Calculated properties

## amorphous InGaZnO4, O atom (neighbours Ga at 1.85 Å (which has 4 O), In at 2.05 Å (5 O), Zn at 2.09 Å (5 O); 2.68 Å from the defect) at an O vacancy (charge +2; the missing O was bonded to 1 In, 1 Ga and 1 Zn; nearest metals Ga at 2.3 Å, In at 2.5 Å, Zn at 2.7 Å, Ga at 2.7 Å and Ga at 3.2 Å)
r2SCAN ΔSCF results
remark: not checked against measurements; a learned potential made the glass; without the cell's charged background, about 0.2 eV higher per unit of positive charge
core-level O 1s binding-energy shift (relative to its element's mean in the defect-free film): 0.18 eV

## a-In–Ga–Zn–O with cation ratio In:Ga:Zn = 5:1:6, O atom (neighbours Ga at 1.91 Å (which has 4 O), Zn at 2.01 Å (4 O), In at 2.26 Å (5 O), In at 2.28 Å (5 O); 2.14 Å from the defect) at an O vacancy (charge +2; the missing O was bonded to 1 In, 1 Ga and 2 Zn; nearest metals Zn at 2.0 Å, Ga at 2.1 Å, In at 2.3 Å, Zn at 2.8 Å and Zn at 3.0 Å)
r2SCAN ΔSCF results
remark: not checked against measurements; a learned potential made the glass; without the cell's charged background, about 0.2 eV higher per unit of positive charge
core-level O 1s binding-energy shift (relative to its element's mean in the defect-free film): 1.28 eV

## amorphous HfO2 on amorphous Al2O3, O atom (bonded to 4 Hf at 2.11 to 2.60 Å; 5.7 Å into the amorphous HfO2 from the interface) in a stack
HSE06 ΔSCF results
remark: atoms' shifts narrowly missed their lab check; one small model of the interface
core-level O 1s binding-energy shift (relative to the mean line inside the amorphous HfO2): 0.08 eV

## HfO2 (monoclinic, (001) orientation) on SiO2 (amorphous), O atom (bonded to 1 Si at 1.71 Å and 2 Hf at 2.08 to 2.12 Å; 2.0 Å from the defect's centre; 0.1 Å into the monoclinic HfO2 from the interface) at an O vacancy (charge -1; spin moment 1 μB; 0.2 Å into the monoclinic HfO2 from the interface) in a stack
HSE06 ΔSCF results
remark: atoms' shifts narrowly missed their lab check; one small model of the interface; the mean of any spin-split line
core-level O 1s binding-energy shift (relative to the mean line inside the monoclinic HfO2 without the defect): -0.17 eV

## Si, lithium-oxygen pair (Li_i–O_i), charge +1, atom: O with 2 Si at 1.65 Å and 1 Li at 1.87 Å, part of the defect
PBEsol ΔSCF on r2SCAN geometries results
remark: such values missed their lab check; one k-point can split like atoms by about 0.3 eV
core-level O 1s binding-energy shift (relative to interstitial O at charge 0): 0.79 eV

## Al2O3 on cation-terminated In0.5Ga0.5As(001), O atom (bonded to 3 Al at 1.80 to 2.04 Å and 1 In at 2.15 Å; 4.6 Å from the defect's centre; 1.4 Å into the amorphous Al2O3 from the interface) at an O vacancy (charge +2; 4.5 Å into the amorphous Al2O3 from the interface) in a stack
HSE06 ΔSCF results
remark: atoms' shifts narrowly missed their lab check; one small model of the interface; the alloy is an ordered stand-in
core-level O 1s binding-energy shift (relative to the mean line inside the amorphous Al2O3 without the defect): 0.79 eV

## ZnO, lithium-vacancy pair (LiZn–VO), charge +1, atom: O with 1 Li at 1.87 Å and 3 Zn at 1.93 to 1.95 Å, 1.9 Å from the defect
r2SCAN ΔSCF results
remark: such values missed their lab check
core-level O 1s binding-energy shift (relative to the perfect crystal): -0.17 eV
initial-state part of the O 1s shift (relative to the perfect crystal): -0.30 eV
final-state (screening) part of the O 1s shift (relative to the perfect crystal): 0.13 eV

## cassiterite (SnO2), gallium-vacancy pair (GaSn–VO), charge +1, atom: O with 1 Ga at 1.98 Å and 2 Sn at 2.06 to 2.07 Å, 2.0 Å from the defect
PBEsol ΔSCF on r2SCAN geometries results
remark: such values missed their lab check
core-level O 1s binding-energy shift (relative to the perfect crystal): 0.05 eV

## bare Ir(111) surface, O atom (bonded to H and C, and to Ir of the surface; donating an H bond to O) of intact adsorbed acetylacetone (enol), coverage 0.98 per nm²
r2SCAN ΔSCF on r2SCAN+rVV10 geometries results
remark: not checked against measurements
core-level O 1s binding-energy shift (relative to O bonded to H and C in gaseous Hacac, after adding the adsorbate-free surface's work function): -1.06 eV
initial-state part of the O 1s shift (relative to O bonded to H and C in gaseous Hacac, after adding the adsorbate-free surface's work function): 1.85 eV
final-state (screening) part of the O 1s shift (relative to O bonded to H and C in gaseous Hacac, after adding the adsorbate-free surface's work function): -2.91 eV

## bare Ge(100), with buckled dimers (p(2×2)), O atom (bonded to C, and to Ge of the surface) of intact adsorbed HCOOH, coverage 0.78 per nm²
PBEsol ΔSCF on r2SCAN+rVV10 geometries results
remark: not checked against measurements; less sure, as electrons probably drifted into a level that the hole pulls down
core-level O 1s binding-energy shift (relative to O bonded to C in gaseous HCOOH): -0.99 eV

## Hf0.5Zr0.5O2 (orthorhombic, (100) orientation) on SiO2 (amorphous), O atom (bonded to 1 Si at 1.61 Å, 1 Zr at 2.07 Å and 1 Hf at 2.46 Å; 0.5 Å from the defect's centre; 0.1 Å into the orthorhombic Hf0.5Zr0.5O2 from the interface) at an O vacancy (charge +2; 0.3 Å into the orthorhombic Hf0.5Zr0.5O2 from the interface) in a stack
HSE06 ΔSCF results
remark: atoms' shifts narrowly missed their lab check; one small model of the interface; the alloy is an ordered stand-in; includes a wider rearrangement of the stack; atoms move off their sites; the defect has rebonded away from its first site; not converged with the cell's size
core-level O 1s binding-energy shift (relative to the same atom without the defect): 0.91 eV

## HfO2 (amorphous) on MoS2 (monolayer), O atom (bonded to 5 Hf at 2.13 to 2.79 Å; 2.3 Å from the defect's centre; 6.1 Å into the amorphous HfO2 from the interface) at an O vacancy (charge +2; 6.1 Å into the amorphous HfO2 from the interface) in a stack
r2SCAN ΔSCF on HSE06+D3(BJ) geometries results
remark: atoms' shifts narrowly missed their lab check; one small model of the interface; includes a wider rearrangement of the stack
core-level O 1s binding-energy shift (relative to the mean line inside the amorphous HfO2 without the defect): 0.45 eV